A sheet of W2NbReS8 was studied in DFT-LDA, where its mixing energy relative to isostructural WReS4 and WNbS4 sheets equals -133.5 meV/atom.